{"formula": "Fe2In", "sg": "P-3m1", "case": "with the lattice vectors of Fe2Al", "xc": "DFT (r2SCAN)", "density of states within about 0.2 eV of the Fermi energy [states/eV per atom]": 0.334, "average band velocity magnitude at EF [10⁵ m/s]": 6.585, "spin polarization ratio near the Fermi energy [%]": 0.15, "Voigt–Reuss–Hill shear modulus [GPa]": 99.20, "modulus of elasticity (Hill average) [GPa]": 266.5, "C11 [GPa]": 469.4}
{"formula": "Rb4PtAs2", "sg": "R-3m", "case": "at 6 GPa", "xc": "DFT (PBEsol)", "density of states within about 0.2 eV of the Fermi energy [states/eV per atom]": 0.821}
{"formula": "Au2InBi3", "sg": "P4/mmm", "xc": "optB88-vdW", "remark": "doubtful", "density of states within about 0.2 eV of the Fermi energy [states/eV per atom]": 0.498}
{"formula": "Sr3BiO6", "sg": "R-3", "xc": "SCAN", "density of states within about 0.2 eV of the Fermi energy [states/eV per atom]": 1.187}
{"formula": "Hf5Sb4", "sg": "I4/m", "xc": "mBEEF", "density of states within about 0.2 eV of the Fermi energy [states/eV per atom]": 0.854}
{"formula": "Ti2Cr2N3", "sg": "I4/mmm", "case": "+6.75% shear deformation between [110] and [001]", "xc": "DFT (r2SCAN)", "density of states within about 0.2 eV of the Fermi energy [states/eV per atom]": 0.598, "elastic strain energy [meV/atom]": 18.61, "shear stress τ [GPa]": 9.062}
{"formula": "TiCo5", "sg": "Cm", "case": "under biaxial strain of +1.5% in the (010) plane", "xc": "DFT (PBEsol)", "density of states within about 0.2 eV of the Fermi energy [states/eV per atom]": 0.958, "spin polarization ratio near the Fermi energy [%]": -28.48, "largest on-site spin moment [Bohr magnetons]": 1.321, "elastic strain energy [meV/atom]": 4.812, "average in-plane stress (tensile positive) [GPa]": 4.824}
{"formula": "Nb5Pb", "sg": "Cmmm", "case": "under biaxial strain of -0.5% in the (010) plane", "xc": "hybrid DFT (HSE06)", "density of states within about 0.2 eV of the Fermi energy [states/eV per atom]": 0.629, "elastic strain energy [meV/atom]": 0.828, "average in-plane stress (tensile positive) [GPa]": -1.400}
{"formula": "Y2ZnIn", "sg": "Amm2", "xc": "DFT (r2SCAN)", "density of states within about 0.2 eV of the Fermi energy [states/eV per atom]": 0.836, "average band velocity magnitude at EF [10⁵ m/s]": 3.219, "structural energy difference relative to the P4/mmm form [meV/atom]": 42.62}
{"formula": "IrNiCuAl", "sg": "Pmmm", "xc": "DFT (PBEsol)", "density of states within about 0.2 eV of the Fermi energy [states/eV per atom]": 0.807, "average band velocity magnitude at EF [10⁵ m/s]": 3.069}
{"formula": "Ti5WRu4", "sg": "P4/mmm", "xc": "r²SCAN+rVV10", "density of states within about 0.2 eV of the Fermi energy [states/eV per atom]": 0.405}
{"formula": "CaS2", "sg": "P-3m1", "xc": "rev-vdW-DF2", "density of states within about 0.2 eV of the Fermi energy [states/eV per atom]": 1.140, "average band velocity magnitude at EF [10⁵ m/s]": 2.450, "structural energy difference relative to the Pna21 form [meV/atom]": 670.4}